Simulation summary

Crystal & Space group & System & Method & Remark & Result \\
\hline
SF$_{6}$/hydroxylated bixbyite In$_{2}$O$_{3}$(111), bridging OH density 3.4 nm⁻² & - & adsorbed as the whole molecule, 0.56 per square nanometre & rev-vdW-DF2//r2SCAN+rVV10 & not checked against measurements & adsorption energy, negative when adsorption is favourable -0.25 eV \\
Nb self-diffusion along the Σ5 (310)[001] symmetric tilt grain boundary in bcc Nb & - & - & RPBE & the same calculation in r2SCAN missed its lab check & E$_{f}$(V_Nb) 1.41 eV; Nb self-interstitial atom formation energy 0.23 eV \\
bare TiN(100) & - & O atom (bonded to W, and to Ti of the surface) of intact adsorbed WOCl4, coverage 0.86 per nm² & r2SCAN ΔSCF on r2SCAN+rVV10 geometries & its lab check passed, but had no case like this & O 1s core-level binding energy relative to E$_{F}$ (calibrated against one experimental peak) 530.18 eV \\
F_O in a-InGaZnO$_{4}$ & - & 3-fold O site, pre-defect distances 1.89/1.89 Å to Ga and 2.20 Å to In & HISS & a learned potential made the glass; not checked against measurements; one site in one model; includes a lasting rearrangement of the glass & Fermi level, counted upwards from the conduction band minimum, at which the ion takes two electrons and parts into a neutral O vacancy and a distant ion (charge +1) 0.44 eV \\
low quartz (silica) & - & P-Zr pair ($\mathrm{P_{Si}}$–$\mathrm{Zr_{Si}}$), q = 0, S = 1/2, approximately C1 symmetry & DD-PBE0 on HSE06 geometries & this charge is never the stable one & net spin magnetization summed over all O sites 0.41 electrons; net spin magnetization summed over all P sites 0.56 electrons; net spin magnetization summed over all Si sites 0.02 electrons; net spin magnetization summed over all Zr sites 0.00 electrons \\
Cl-terminated Si$_{0.5}$Ge$_{0.5}$(100)-(2×1) (one Cl per dimer atom) & - & Xe atom (no bond to the surface) of reacted XeF2 (split into Xe (with no bond to the surface), F (on Ge and Si) and F (on Si)), areal coverage of 0.82 per square nanometer & PBEsol ΔSCF on r2SCAN+rVV10 geometries & its lab check passed, but had no case like this; one random arrangement of the alloy; other products may be lower & E$_{B}$(Xe 3d5/2) (adsorbate-free surface E$_{vac}$ = 0, calibrated to one experimental line) 675.33 eV \\
amorphous In-Ga oxide (In:Ga = 2:1) & - & Ga atom (bonded to 4 O; 2.77 Å from the defect) at an O vacancy with one H 2.6 Å away (charge -1; as H on metal; the missing O was bonded to 3 In and 1 Ga; the metals nearest to the vacant site are In at 1.7 Å, Ga at 2.2 Å, In at 2.2 Å, Ga at 2.5 Å and Ga at 3.5 Å) & LAK on r2SCAN geometries & such values missed their lab check; a learned potential made the glass; metals trap two of the electrons, and in HSE06 such forms are almost never as stable as charge +1; the sign means little, as η is near 1 & ⁷¹Ga NMR quadrupolar coupling parameter C_Q -14.7 MHz \\
silicon carbodiimide nitride & Aea2, orthorhombic & interstitial K atom ($\mathrm{K_{i}}$) & hybrid DFT (HSE06) & a lower state may be missing; the carriers may be the host's own; a further charge may be stable; this method missed its lab check & stable dopant charge state q (the only one) 1 e \\
ZnSnO$_{3}$ in the amorphous state & - & reaction Zn-O + HF → Zn-F + H-O of one molecule with one Zn-O bond, one representative 1.93 Å bond forming angles of 110°, 119° and 126° at O, with 4 O ligands on the attacked Zn and 3 Zn and 1 Sn on the leaving O & r2SCAN+rVV10 & this method missed its lab check on reaction energies; a learned potential made the glass; other bonds change too; the search is unsure in glasses with a metal; the molecule falls apart with no barrier; the attacked bond doesn't fully break & ΔG of reaction at 25 °C, 1 bar per gas -0.09 eV; ΔG of reaction at 400 °C, 1 bar per gas 0.51 eV; ΔG of reaction at 900 °C, 1 bar per gas 1.27 eV \\
monoclinic HfO$_{2}$($\bar{1}$11) fluorinated to 18.3 F atoms/nm² & - & Cl atom (bonded to Zr; one of 3 alike) of intact adsorbed ZrCl4, areal coverage of 0.76 per square nanometer & r2SCAN ΔSCF on r2SCAN+rVV10 geometries & its lab check passed, but had no case like this; the surface is metastable, as it has a lower form; partly dissociated, with a bond stretched by over 18% & E$_{B}$(Cl 2p3/2) (adsorbate-free surface E$_{vac}$ = 0, calibrated to one experimental line) 204.65 eV \\
hexagonal gallium nitride & - & Mn-Sc pair ($\mathrm{Mn_{Ga}}$–$\mathrm{Sc_{Ga}}$), charge +2, spin 1, about Cs symmetry, nucleus: Ga with 4 N at 1.92 to 2.08 Å, 3.19 Å from the atom with the most spin & DD-PBE0 on HSE06 geometries & the isotropic part lacks core polarization & Fermi contact term for ⁶⁹Ga 22.2 MHz; axial hyperfine coupling constant b of ⁶⁹Ga (with A∥ = a + 2b) 1.90 MHz \\
O vacancy with 2 N in place of 2 O beside it near the interface of amorphous Al2O3 on β-Ga2O3(-201) & - & z = 1.1 Å into amorphous Al$_{2}$O$_{3}$, with z = 0 at interface 1 & HISS & one site in one model; one charge is only metastable; the glass itself may hold the carrier; the defect moves or rebonds away from this site; includes a wider rearrangement of the stack; the same calculation in HSE06 missed its lab check & (0/-2) charge transition level above the VBM of β-Ga$_{2}$O$_{3}$ 6.14 eV \\
amorphous In-Ga oxide (In:Ga = 1:2) & - & O atom (neighbours Ga at 1.83 Å (which has 4 O), Ga at 1.84 Å (4 O), In at 2.18 Å (2 O); 3.45 Å from the defect) at an O vacancy holding one H (charge -1; as H on metal; the missing O was bonded to 2 In and 1 Ga; nearest metals Ga at 1.6 Å, In at 2.4 Å, In at 2.5 Å, Ga at 3.2 Å and Ga at 3.4 Å) & r2SCAN ΔSCF & not checked against measurements; a learned potential made the glass; metals trap two of the electrons, and in HSE06 such forms are almost never as stable as charge +1; includes a lasting rearrangement of the glass; without the cell's charged background, about 0.2 eV higher per unit of positive charge & oxygen 1s core-level binding energy minus its mean value in the film without defects 0.28 eV \\
rupture of the Hf–N bond of HfF$_{3}$-NHHf(OH)$_{3}$ (a molecular model of the oxidised surface of hafnium nitride) by the HF$_{2}$⁻ anion in water & - & 1 M etchant, 3 more waters treated explicitly, bond from the metal to the incoming group forms first & ωB97M-V/SMD//B3LYP-D4 & this method missed its lab check; the metal has fewer neighbors than in many solids, so may react far more easily than its film; the metal may hold too few waters; ωB97M-V's barriers on metals are below measured ones; forms with a further bridge, which can be much lower, were left out & activation free energy at 25 °C (largest rise from the reactants or any earlier minimum) 66.3 kJ mol⁻¹; log10 of the per-bond transition state theory rate in s⁻¹ at 25 °C in 1 M etchant 1.2 \\
Si(111), with one H on each top Si atom & - & band of the torsion of CH3 bonded to N (mixed with the Hf-N stretch of N bonded to two C and Hf; torsion of CH3 bonded to C; one mode per cell) at the reacting site after the step Si-H* + Hf(NEtMe)4 → Si-Hf(NEtMe)3* + HNEtMe, 1.2 nm² cell & rev-vdW-DF2 & not checked against measurements; the product may have lower forms & IR intensity per cell with the field normal to the surface 0.0 km/mol \\
P-site vacancy close to the HfO$_{2}$/InP(001) interface (In-terminated substrate) & - & at 8.0 Å into InP off interface 1, the cation-terminated InP (001) upper face bordering HfO$_{2}$, with bonds to 4 In & HISS & one site in one model; not converged with the cell's size; the same calculation in HSE06 missed its lab check & (+3/+1) charge transition level above the VBM of InP 0.44 eV; (+1/-1) charge transition level above the VBM of InP 1.33 eV \\